Simulation summary

omeiite (OsAs₂), temperature: 300, bands: hse06, carriers: electrons, doping: 19
functional: perturbation theory (r2SCAN)
optical dielectric constant (AMSET input): 17.9

cubic Li₃Bi, temperature: 300, bands: hse06, carriers: electrons, doping: 19
functional: perturbation theory (r2SCAN)
optical dielectric constant (AMSET input): 10.6